Calculated properties

clean W(110) surface, HfCl4 adsorbed on a full inhibitor layer of butanoic acid (bound by nPrCOOH → C4H7O* + O* + ½ H2; 4.0 per nm²), less one molecule per cell,, 1.48 nm² cell
functional: transition-state theory on r²SCAN+rVV10
remark: not checked against measurements; with estimated vibrations
Arrhenius activation energy of molecular desorption (250 °C): 2.02 eV
log10 of the prefactor of molecular desorption in s⁻¹ (250 °C): 18.3
log10 of the rate constant of molecular desorption in s⁻¹ (150 °C): -5.7
log10 of the rate constant of molecular desorption in s⁻¹ (250 °C): -1.1
log10 of the rate constant of molecular desorption in s⁻¹ (350 °C): 2.0

methylated amorphous SiO2 with 2.8 × 10¹⁴ Si-CH3/cm² and 1.4 × 10¹⁴ OH/cm² (SiOCH model), RuO4 adsorbed, 1.45 nm² cell
functional: transition-state theory on rev-vdW-DF2//r²SCAN+rVV10
remark: not checked against measurements; a lower, reacted state exists; one patch of a glass that a learned potential made; the slab may have a lower form
Arrhenius activation energy of molecular desorption (250 °C): 0.37 eV
log10 of the rate constant of molecular desorption in s⁻¹ (150 °C): 11.0
log10 of the rate constant of molecular desorption in s⁻¹ (250 °C): 11.9
log10 of the rate constant of molecular desorption in s⁻¹ (350 °C): 12.5
log10 of the rate constant of molecular desorption in s⁻¹ (450 °C): 12.8

amorphous HfO2 with 6.7 OH per nm², butanoic acid adsorbed, 1.19 nm² cell
functional: transition-state theory on r²SCAN+rVV10
remark: not checked against measurements; one patch of a glass that a learned potential made
Arrhenius activation energy of molecular desorption (250 °C): 1.52 eV
log10 of the prefactor of molecular desorption in s⁻¹ (250 °C): 18.4
log10 of the rate constant of molecular desorption in s⁻¹ (150 °C): 0.3
log10 of the rate constant of molecular desorption in s⁻¹ (250 °C): 3.8
log10 of the rate constant of molecular desorption in s⁻¹ (350 °C): 6.1
log10 of the rate constant of molecular desorption in s⁻¹ (450 °C): 7.8

amorphous Si3N4 with 4.3 NH2 and 4.3 NH per 100 Å² of surface, bis(ethylcyclopentadienyl)ruthenium adsorbed on a full inhibitor layer of acetic acid (bound by AcOH + NH2* → C2H3O2* + NH3; 4.3 per nm²), less one molecule per cell,, 1.16 nm² cell
functional: transition-state theory on r²SCAN+rVV10
remark: not checked against measurements; one patch of a glass that a learned potential made; the slab has a lower form; with estimated vibrations
Arrhenius activation energy of molecular desorption (250 °C): 0.87 eV
log10 of the prefactor of molecular desorption in s⁻¹ (250 °C): 18.2
log10 of the rate constant of molecular desorption in s⁻¹ (150 °C): 7.9
log10 of the rate constant of molecular desorption in s⁻¹ (250 °C): 9.9
log10 of the rate constant of molecular desorption in s⁻¹ (350 °C): 11.2

amorphous Al2O3 with 7.2 OH per nm², bis(ethylcyclopentadienyl)ruthenium adsorbed on a full inhibitor layer of acetylacetone (enol) (bound by Hacac + OH* → C5H7O2* + H2O; 3.6 per nm²), less one molecule per cell,, 1.11 nm² cell
functional: transition-state theory on r²SCAN+rVV10
remark: not checked against measurements; one patch of a glass that a learned potential made; the slab has a lower form; with estimated vibrations
Arrhenius activation energy of molecular desorption (250 °C): 0.64 eV
log10 of the prefactor of molecular desorption in s⁻¹ (250 °C): 18.2
log10 of the rate constant of molecular desorption in s⁻¹ (150 °C): 10.5
log10 of the rate constant of molecular desorption in s⁻¹ (250 °C): 12.0
log10 of the rate constant of molecular desorption in s⁻¹ (350 °C): 13.0

bare Ru(0001), trimethylaluminium adsorbed on a full inhibitor layer of (dimethylamino)trimethylsilane (bound by SiMe3(NMe2) → SiC5H14N* + ½ H2; 1.9 per nm²), less one molecule per cell,, 1.57 nm² cell
functional: transition-state theory on optB88-vdW//r²SCAN+rVV10
remark: not checked against measurements; with estimated vibrations
Arrhenius activation energy of molecular desorption (250 °C): 1.66 eV
log10 of the rate constant of molecular desorption in s⁻¹ (150 °C): -1.3
log10 of the rate constant of molecular desorption in s⁻¹ (250 °C): 2.5
log10 of the rate constant of molecular desorption in s⁻¹ (350 °C): 5.1

clean Mo(110) surface, HfCl4 adsorbed on a full inhibitor layer of bis(dimethylamino)dimethylsilane (bound by SiMe2(NMe2)2 → SiC6H17N2* + ½ H2; 2.0 per nm²), 1.54 nm² cell
functional: transition-state theory on r²SCAN+rVV10
remark: not checked against measurements; it binds more strongly between the inhibitors; rates may be too high at low temperature; with estimated vibrations
Arrhenius activation energy of molecular desorption (250 °C): 0.40 eV
log10 of the prefactor of molecular desorption in s⁻¹ (250 °C): 16.5
log10 of the rate constant of molecular desorption in s⁻¹ (150 °C): 11.6
log10 of the rate constant of molecular desorption in s⁻¹ (250 °C): 12.6